DFT results

InAlP2 (P-4m2) with Si on 6.25% of the Al sites (6.8×10²⁰ cm⁻³), ordered alloy, periodic array of neutral dopants, at the undoped r2SCAN lattice, no spin-orbit coupling
functional: TASK on r2SCAN geometries
remark: not checked against measurements
energy of the conduction valley at 0.21 of the way from Γ to Z relative to the band edge (undoped host): 0.108 eV
change on doping in the energy of the conduction valley at 0.21 of the way from Γ to Z relative to the band edge: -0.038 eV
energy of the conduction valley at R relative to the band edge (undoped host): 0.103 eV
change on doping in the energy of the conduction valley at R relative to the band edge: -0.001 eV

InAlP₂ (P-4m2) with a substitutional Be concentration of 6.8×10²⁰/cm³ (6.25% of Al lattice sites), ordered alloy, periodic array of neutral dopants, at the undoped r2SCAN lattice, no spin-orbit coupling
functional: LAK on r2SCAN geometries
remark: not checked against measurements
energy of the conduction valley at 0.21 of the way from Γ to Z relative to the band edge (undoped host): 0.137 eV
change on doping in the energy of the conduction valley at 0.21 of the way from Γ to Z relative to the band edge: -0.010 eV
energy of the conduction valley at R relative to the band edge (undoped host): 0.323 eV
change on doping in the energy of the conduction valley at R relative to the band edge: -0.036 eV